Calculated properties

Compound; Symmetry; Method; Intensity reflection coefficient at 450 nm [%]; Intensity reflection coefficient at 550 nm [%]; Intensity reflection coefficient at 633 nm [%]; Intensity reflection coefficient at 650 nm [%]
V5Fe4Ru; P4/mmm; r2SCAN; 54; 50; 51; 51
HfIr; Cmcm; r2SCAN; 44; 49; 52; 52
Mg4TaPd5; #123; r2SCAN; 53; 66; 62; 63
PdH; #225; r2SCAN; 40; 50; 58; 59
gamma-Co2Zn11; -; r2SCAN; 61; 59; 60; 60
HfCo4Ru; #216; r2SCAN; 56; 54; 61; 62
Ba2IrN; #123; r²SCAN+rVV10; 41; 46; 39; 39
Ag2Ta3TeS6; #38; r2SCAN; 37; 33; 35; 36
Pd14SnTe; #123; r2SCAN; 59; 61; 64; 64
Ta2Pd9Au; P4/mmm; r2SCAN; 60; 62; 64; 64
Ca6Ag5Al; #71; r2SCAN; 44; 53; 59; 61
Sr2MgRh2; #127; r2SCAN; 52; 49; 51; 51
Hf8Al; #139; r2SCAN; 48; 54; 60; 61
Au3Ge; #25; r2SCAN; 60; 69; 72; 72
ScNi2Ir; P4/mmm; r2SCAN; 59; 61; 56; 55
La3IrAl3Ge2; #189; r2SCAN; 52; 50; 49; 50
RhPdAuSn; #216; r2SCAN; 42; 50; 55; 56
MgIrPdZn; #47; r2SCAN; 57; 58; 62; 63
ScPd8; #139; r2SCAN; 51; 57; 62; 63
TmPt3; #221; r2SCAN; 65; 56; 45; 45
Cu4Au2Zn; #139; r2SCAN; 56; 69; 74; 76
Ba2CuZn3; #69; r2SCAN; 55; 70; 70; 70
NbRhAs; #62; r2SCAN; 51; 51; 53; 53
SrZn2Al2; #139; r2SCAN; 58; 58; 54; 53